Simulation summary

## monoclinic Au2CuSn3 (C2/m, no. 12), under uniaxial strain of +2% in the [010] direction
DFT-PBE results
electronic density of states near the Fermi level (within about 0.4 eV): 0.354 states/eV per atom
applied uniaxial stress (σ > 0 for tension): 0.664 GPa

## BaSrHf2O6 (P4/mmm)
DFT-PBE results
conduction-band effective mass: 0.49 m₀

## rhombohedral Pd4Se3S5 (R3, no. 146), biaxially strained by +2% in the (10-10) plane
DFT-r2SCAN results
mean atomic volume: 18.7 Å3/atom

## trigonal TiWS3Te (P3m1, no. 156)
PBE+D3(BJ) results
electronic density of states near the Fermi level (within about 0.2 eV): 0.589 states/eV per atom
electron spin polarization in an energy window around E_F: 39.98 %
largest single-site spin moment (m_max): 0.265 Bohr magnetons